gamma-InSe [R3m], -3% uniaxial strain along [1-100], other dimensions held; rVV10; energy relative to the unstrained cell 5.412 meV/atom; uniaxial stress, positive in tension -1.927 GPa
tetragonal BiBa₂K₂Sb [P4̄m2], 1/1 SL; r²SCAN; static permittivity 9.2
trigonal BiSbSSe₂ [P3m1]; r2SCAN+D3(BJ); hole mass (harmonic mean over directions) 0.339 m_e
orthorhombic Ir₃Mg [Imm2], at 6 GPa; r²SCAN (remark: without LO-TO splitting); top optical phonon 355 cm-1
Sb4Se4TeS [P2/m]; MACE-MPA-0+D3(BJ) (machine-learned potential); lowest optical phonon at the zone centre (negative if imaginary) 44.49 cm⁻¹
orthorhombic Al₃FeMn₅ [Fmm2]; GGA-PBEsol; density of states within about 0.4 eV of the Fermi level 0.815 states/eV per atom; shear modulus (Hill average) 138.1 GPa; Young's modulus (Hill average) 344.0 GPa; highest zone-centre vibration of the computed cell 391.5 cm⁻¹; energy of mixing from Mn2Al and Fe2Al in the I4/mmm structure 4.826 meV/atom; Poisson's ratio (Hill average) 0.245
monoclinic ordered Zr₀.₅Ti₀.₅Se₂ [P2/m], uniaxial [010] strain of -3%, laterally clamped; DFT-LDA; density of states within about 0.2 eV of the Fermi level 0.245 states/eV per atom
monoclinic Pd₂ScAl₂ [C2/m]; GGA-PBEsol; phonon-limited resistivity at 300 K 37.9 μΩ cm
double perovskite NbLa₂LiO₆, strained +3% in shear between [001] and [010]; GGA-PBEsol; energy relative to the unstrained cell 2.332 meV/atom; shear stress 1.966 GPa
CBiO3 [R-3m]; DFT-LDA (remark: without LO-TO splitting); top optical phonon 1500 cm-1
trigonal Al₂Co₂Ge [P3̄m1]; HSE; computed band gap 0.00 eV
rhombohedral ordered In₀.₇₅Ga₀.₂₅Sb₀.₂₅As₀.₇₅ [R3m]; r²SCAN; lowest optical phonon at the zone centre (negative if imaginary) 35.56 cm⁻¹